Calculated properties

| formula | space group | case | functional | me* [m₀] | measured |
|---|---|---|---|---|---|
| cubic BAs | F-43m | +1.5% biaxial strain in the (001) plane | DFT (PBEsol) | 0.30 | - |
| B₂NP | No. 115 | - | DFT (PBE) | 0.29 | - |
| lithium zirconium nitride | No. 164 | biaxial ε∥ = +0.8%, (0001) plane | DFT-LDA | 0.73 | - |
| indium(III) phosphide | - | biaxial ε∥ = +1.5%, (001) plane | vdW-DF-C09 | 0.03 | unstrained InP (cubic, F-43m): electron mass = 0.08 m_e |